Computed values

- Pb$_{2}$MnGa$_{2}$O$_{6}$ (R-3m), at 5 GPa: LDA net moment 0.4 μB/atom
- BiTlF6 (Fm-3m), -1.2% uniaxial strain along [001]: GGA-PBEsol (remark: doubtful) hole mass (harmonic mean over directions) 0.703 m_e
- UIr$_{2}$ (Fd-3m): optPBE-vdW net moment 0.4 μB/atom
- IrCuN4 (Cmmm): GGA-PBEsol energy of formation 1.3 eV/atom